Simulation summary

Calculations on the reaction OH* + aniline → NHPh* + H2O (surface group's replacement) on non-crystalline SiO2 with 4.1 surface OH per nm² (surface supercell of 1.45 nm²) with RPBE//r2SCAN+rVV10 (remark: not checked against measurements; one patch of a glass that a learned potential made) yield an adsorption energy before reaction (negative if bound) of 0.15 eV, a reaction energy (from the separated reactants to the separated products) of 0.65 eV, a reaction energy (from the separated reactants to the separated products, at the best site found) of 0.73 eV, a reaction energy (from the separated reactants to the adsorbed products, before desorption) of 0.57 eV and a desorption energy of the gaseous product of 0.08 eV.
With rev-vdW-DF2//r2SCAN+rVV10, we obtain for the etch step (*Si)2(*SiH)SiH + H2O2(g) → (*Si)2SiH(OH) + *SiH(OH) (H2O2 breaking the Si-Si dimer bond) on (2×1)-reconstructed Si(100) carrying one H on every dimer atom (cell area 1.18 nm²) (remark: not checked against measurements) an adsorption energy before reaction (negative if bound) of -0.21 eV and a reaction energy (from the separated reactants to the product, at the best site found) of -4.98 eV.